| Crystal | Space group | Case | Method | Remark | Net spin moment of the cell [μB] | Largest spin moment on one atom [μB] |
|---|---|---|---|---|---|---|
| GeSi3 | P3m1 | P substituting for Si (site 6 of 9), 2.78% P | LDA | doubtful: the moment doesn't fit the electron count, so bands are partly filled on this k-mesh | 0.539 | 0.056 |